Simulation summary

Compound	Symmetry	System	Theory	Remark	Calculated maximum gap around the Fermi energy [eV]	Calculated energy gap between occupied and unoccupied states [eV]
ordered AlSb0.5As0.5	P-4m2	phosphorus replacing arsenic, 1 in 8	AM05	-	0.693	0.693
ordered GaSe0.25S0.75	P3m1	arsenic replacing selenium, under -2.4% of biaxial strain in the (0001) plane, 1 in 4	DFT-LDA	doubtful: the moment doesn't fit the electron count, so bands are partly filled on this k-mesh	0.918	0.000